Calculated properties

Crystal	Case	Method	Remark	Result
yttrium interstitial in amorphous Ta4N5	relaxed from the largest voids, mean over sites	PBEsol on r²SCAN geometries	the same calculation in r2SCAN missed its lab check; a learned potential made the glass; the glass settled further at some sites; single hops understate the barrier to diffusion	barrier of the easiest single hop 2.16 eV; solution energy at the easiest hop's saddle (against bulk Y) -0.13 eV
an extra Al atom in amorphous Ru72B28	relaxed from the largest voids, mean over sites	PBEsol on r²SCAN geometries	the same calculation in r2SCAN missed its lab check; a learned potential made the glass; other atoms move most in some hops; single hops understate the barrier to diffusion	barrier of the easiest single hop 2.15 eV
molybdenum interstitial in amorphous Ru37Ta37N26	relaxed from the largest voids, mean over sites	RPBE on r²SCAN geometries	the same calculation in r2SCAN missed its lab check; a learned potential made the glass; single hops understate the barrier to diffusion	barrier of the easiest single hop 1.16 eV; solution energy at the easiest hop's saddle (against bulk Mo) 2.36 eV
sodium interstitial in amorphous TiN	relaxed from the largest voids, mean over sites	RPBE on r²SCAN geometries	the same calculation in r2SCAN missed its lab check; a learned potential made the glass; the glass settled further at some sites; single hops understate the barrier to diffusion	barrier of the easiest single hop 1.81 eV; solution energy at the easiest hop's saddle (against bulk Na) 2.96 eV
copper interstitial in amorphous Ta4N5	relaxed from the largest voids, mean over sites	RPBE on r²SCAN geometries	the same calculation in r2SCAN missed its lab check; a learned potential made the glass; the glass settled further at some sites; single hops understate the barrier to diffusion	barrier of the easiest single hop 1.07 eV; solution energy at the easiest hop's saddle (against bulk Cu) 2.21 eV
an extra Si atom in amorphous W4N	relaxed from the largest voids, mean over sites	RPBE on r²SCAN geometries	the same calculation in r2SCAN missed its lab check; a learned potential made the glass; some hops don't start from their lowest state; other atoms move most in some hops; single hops understate the barrier to diffusion	barrier of the easiest single hop 1.41 eV; solution energy at the easiest hop's saddle (against bulk Si) 1.83 eV
an extra Hf atom in amorphous Ru50Ta50	relaxed from the largest voids, mean over sites	r2SCAN meta-GGA	this method missed its lab check; a learned potential made the glass; some hops end in hardly any well; single hops understate the barrier to diffusion	barrier of the easiest single hop 1.83 eV
ruthenium interstitial in amorphous TiB2	relaxed from the largest voids, mean over sites	PBEsol on r²SCAN geometries	the same calculation in r2SCAN missed its lab check; a learned potential made the glass; the glass settled further at some sites; a lower path may be missing; single hops understate the barrier to diffusion	barrier of the easiest single hop 2.27 eV; solution energy at the easiest hop's saddle (against bulk Ru) 1.11 eV
an extra B atom in amorphous Ti42C17N41	relaxed from the largest voids, mean over sites	r2SCAN meta-GGA	this method missed its lab check; a learned potential made the glass; single hops understate the barrier to diffusion	barrier of the easiest single hop 1.23 eV; solution energy at the easiest hop's saddle (against bulk B) 1.12 eV
an extra Al atom in amorphous Ru80P20	relaxed from the largest voids, mean over sites	RPBE on r²SCAN geometries	the same calculation in r2SCAN missed its lab check; a learned potential made the glass; other atoms move most in some hops; single hops understate the barrier to diffusion	barrier of the easiest single hop 1.11 eV
iridium interstitial in amorphous Ti38B25N37	relaxed from the largest voids, mean over sites	r2SCAN meta-GGA	this method missed its lab check; a learned potential made the glass; other atoms move most in some hops; the glass settled further at some sites; single hops understate the barrier to diffusion	barrier of the easiest single hop 1.87 eV; solution energy at the easiest hop's saddle (against bulk Ir) 1.76 eV
an extra Nb atom in amorphous W2N	relaxed from the largest voids, mean over sites	PBEsol on r²SCAN geometries	the same calculation in r2SCAN missed its lab check; a learned potential made the glass; other atoms move most in some hops; the glass settled further at some sites; single hops understate the barrier to diffusion	barrier of the easiest single hop 1.68 eV; solution energy at the easiest hop's saddle (against bulk Nb) 0.81 eV
copper interstitial in amorphous TiB2	relaxed from the largest voids, mean over sites	RPBE on r²SCAN geometries	the same calculation in r2SCAN missed its lab check; a learned potential made the glass; the glass settled further at some sites; other atoms move most in some hops; single hops understate the barrier to diffusion	barrier of the easiest single hop 1.69 eV; solution energy at the easiest hop's saddle (against bulk Cu) 1.74 eV
an extra Ru atom in amorphous Cu50Ta50	relaxed from the largest voids, mean over sites	RPBE on r²SCAN geometries	the same calculation in r2SCAN missed its lab check; a learned potential made the glass; other atoms move most in some hops; single hops understate the barrier to diffusion	barrier of the easiest single hop 0.87 eV
ruthenium interstitial in amorphous Ni50Zr50	relaxed from the largest voids, mean over sites	r2SCAN meta-GGA	this method missed its lab check; a learned potential made the glass; other atoms move most in some hops; some hops don't start from their lowest state; single hops understate the barrier to diffusion	barrier of the easiest single hop 0.86 eV
an extra Bi atom in amorphous TaN	relaxed from the largest voids, mean over sites	r2SCAN meta-GGA	this method missed its lab check; a learned potential made the glass; other atoms move most in some hops; single hops understate the barrier to diffusion	barrier of the easiest single hop 3.10 eV; solution energy at the easiest hop's saddle (against bulk Bi) 5.53 eV